Computed values

Within RPBE, AsH3 on Ru(0001) with one hcp-hollow O per four surface Ru atoms in a (2×2) arrangement (molecular adsorption, coverage 0.99 nm⁻²) (remark: at best metastable, as a reacted form is lower in r2SCAN+rVV10) is found to have a shortest bond from adsorbate As to surface Ru of 2.50 Å.